Computed values

amorphous 2:1:1 indium-gallium-zinc oxide, O atom (neighbours Ga at 1.89 Å (which has 3 O), In at 2.12 Å (5 O), In at 2.24 Å (6 O), In at 2.61 Å (6 O); 3.39 Å from the defect) at an O vacancy with one H 2.0 Å away (charge 0; as H on metal; the missing O was bonded to 1 In, 1 Ga and 1 Zn; the metals nearest to the vacant site are Ga at 1.7 Å, In at 2.3 Å, Zn at 2.6 Å, Zn at 2.9 Å and Ga at 3.4 Å) by r2SCAN (remark: not checked against measurements; a learned potential made the glass; this form is never the stable one in HSE06) → isotropic ¹⁷O hyperfine constant a_iso -20.8 MHz, principal value of A(¹⁷O) with the smallest magnitude -11.3 MHz, principal ¹⁷O hyperfine coupling constant of intermediate magnitude -11.8 MHz, largest-magnitude principal value of the ¹⁷O hyperfine tensor -39.5 MHz
amorphous InGaZnO4 of low density (5.53 g/cm³), O atom (neighbours Ga at 1.82 Å (which has 4 O), Ga at 1.82 Å (3 O), In at 2.16 Å (6 O); 3.1 Å from the defect) at an O vacancy with one H 2.3 Å away (charge 0; as H on metal; the missing O was bonded to 1 Ga and 2 Zn; the metals nearest to the vacant site are Ga at 1.6 Å, Zn at 2.0 Å, Zn at 2.7 Å, Ga at 3.0 Å and Ga at 3.7 Å) by r2SCAN (remark: not checked against measurements; a learned potential made the glass; the structure isn't a minimum in HSE06; it may ionize in a larger cell; this form is never the stable one in HSE06) → isotropic ¹⁷O hyperfine constant a_iso -50.8 MHz, principal value of A(¹⁷O) with the smallest magnitude -43.5 MHz, principal ¹⁷O hyperfine coupling constant of intermediate magnitude -43.6 MHz, largest-magnitude principal value of the ¹⁷O hyperfine tensor -65.2 MHz
amorphous ternary oxide containing gallium and zinc in a mole ratio of 1 to 2, O atom (neighbours Ga at 1.83 Å (which has 3 O), Ga at 1.88 Å (4 O), Zn at 1.96 Å (4 O); 3.01 Å from the defect) at an O vacancy holding one H (charge 0; as H on metal; the missing O was bonded to 2 Ga and 1 Zn; nearest metals Zn at 1.7 Å, Ga at 2.1 Å, Ga at 2.1 Å, Ga at 3.4 Å and Zn at 3.4 Å) by LAK on r2SCAN geometries (remark: not checked against measurements; a learned potential made the glass; it may ionize in a larger cell; this form is never the stable one in HSE06) → isotropic ¹⁷O hyperfine constant a_iso -67.0 MHz, principal value of A(¹⁷O) with the smallest magnitude -58.7 MHz, principal ¹⁷O hyperfine coupling constant of intermediate magnitude -59.0 MHz, largest-magnitude principal value of the ¹⁷O hyperfine tensor -83.3 MHz
amorphous ternary oxide containing gallium and zinc in a mole ratio of 1 to 1, O atom (neighbours Ga at 1.82 Å (which has 4 O), Ga at 1.85 Å (3 O), Zn at 1.90 Å (4 O); 3.31 Å from the defect) at an O vacancy holding one H (charge 0; as H on metal; the missing O was bonded to 3 Ga; nearest metals Ga at 1.9 Å, Ga at 2.0 Å, Ga at 2.4 Å, Zn at 2.9 Å and Zn at 3.4 Å) by r2SCAN (remark: not checked against measurements; a learned potential made the glass; it may ionize in a larger cell; this form is never the stable one in HSE06) → isotropic ¹⁷O hyperfine constant a_iso -102 MHz, principal value of A(¹⁷O) with the smallest magnitude -96.0 MHz, principal ¹⁷O hyperfine coupling constant of intermediate magnitude -96.0 MHz, largest-magnitude principal value of the ¹⁷O hyperfine tensor -115 MHz
amorphous 1:3:6 indium-gallium-zinc oxide, O atom (neighbours Zn at 1.85 Å (which has 3 O), In at 2.07 Å (4 O), Zn at 2.16 Å (4 O), Zn at 2.18 Å (5 O); 3.18 Å from the defect) at an O vacancy holding one H (charge 0; as H on metal; the missing O was bonded to 2 Ga and 2 Zn; nearest metals Ga at 1.8 Å, Ga at 2.1 Å, Zn at 2.5 Å, Zn at 2.9 Å and Zn at 2.9 Å) by HSE06 on r2SCAN geometries (remark: not checked against measurements; a learned potential made the glass; this form is never the stable one in HSE06) → isotropic ¹⁷O hyperfine constant a_iso -46.1 MHz, principal value of A(¹⁷O) with the smallest magnitude -30.7 MHz, principal ¹⁷O hyperfine coupling constant of intermediate magnitude -31.1 MHz, largest-magnitude principal value of the ¹⁷O hyperfine tensor -76.5 MHz